First-principles data

| crystal | space group | theory | volume per atom [Å3/atom] |
|---|---|---|---|
| Ni4GeAs | Pmn21 | DFT-r2SCAN | 12.1 |